First-principles data

Task: estimate the r²SCAN result for trigonal Co2 Eu2 O2 S1 Se1 [No. 156].
Answer: magnetisation 0.65 T and spin polarisation at Fermi level 100 %

Q: What does r²SCAN give for tetragonal Mg1 Ni14 Ta1 [No. 123]?
A: The magnetisation is 0.47 T and the spin polarisation at Fermi level is -78 %.

Q: What does r²SCAN give for tetragonal Cr1 Fe1 Nb2 [No. 123]?
A: The magnetisation is 0.26 T and the spin polarisation at Fermi level is 15 %.

Task: estimate the r²SCAN result for Ti6Mn5Rh [Immm].
Answer: magnetisation 0.24 T and spin polarisation at Fermi level -73 %

Q: What does r2SCAN+U give for monoclinic Fe1 Na2 O6 Ru1 [No. 14]?
A: The magnetisation is 0.44 T and the spin polarisation at Fermi level is -100 %.

Task: estimate the r²SCAN result for hexagonal La1 Sc2 Y6 [No. 189].
Answer: magnetisation 0.18 T and spin polarisation at Fermi level -7 %

Task: estimate the r²SCAN result for cubic Ag1 Au6 Ba12 [No. 204].
Answer: magnetisation 0.009 T and spin polarisation at Fermi level 8 %

Task: estimate the r2SCAN+rVV10 result for orthorhombic Be1 Cr1 Cs2 Se4 [No. 70].
Answer: magnetisation 0.093 T

Task: estimate the r²SCAN result for cubic Ir1 Mn1 V2 [No. 216].
Answer: magnetisation 0.42 T and spin polarisation at Fermi level -32 %

Task: estimate the r2SCAN+rVV10 result for monoclinic F8 Ge2 Np1 [No. 12].
Answer: magnetisation 0.22 T

Task: estimate the r²SCAN result for tetragonal Fe5 Zn4 [No. 139].
Answer: magnetisation 1.34 T and spin polarisation at Fermi level -42 %

Task: estimate the r2SCAN+rVV10 result for monoclinic Mn1 Na2 Sc1 Te4 [No. 10].
Answer: magnetisation 0.21 T and spin polarisation at Fermi level 83 %

Q: What does r2SCAN+rVV10 give for orthorhombic Cs1 Pu1 Se3 Zn1 [No. 63]?
A: The magnetisation is 0.32 T.

Task: estimate the r2SCAN+rVV10 result for trigonal Fe1 Ni1 Te1 [No. 164].
Answer: magnetisation 0.72 T and spin polarisation at Fermi level 6 %

Task: estimate the r2SCAN+rVV10 result for monoclinic Ag1 Pu1 Rb1 Se2 Te1 [No. 11].
Answer: magnetisation 0.27 T and spin polarisation at Fermi level 85 %

Task: estimate the r2SCAN+rVV10 result for trigonal Br2 Pu1 [No. 164].
Answer: magnetisation 0.77 T and spin polarisation at Fermi level 100 %